r²SCAN predicts that the (0001) facet of SrThB₄C₂ (R3̄m) has a work function Φ of 2.49 eV.
r²SCAN gives the (0001) facet of Ti₆Sn₂O (P3̄m1) a work function Φ of 4.25 eV.